monoclinic Ba4 Bi1 Sb3 Zn2 (Cm, no. 8) was studied in vdW-DF-cx (remark: doubtful: it includes the strain energy of another functional's geometry), where its energy of mixing ΔE<sub>mix</sub> (reference states: Ba<sub>2</sub>ZnBi<sub>2</sub> and Ba<sub>2</sub>ZnSb<sub>2</sub>, both in space group Cmc21) equals -0.312 meV/atom.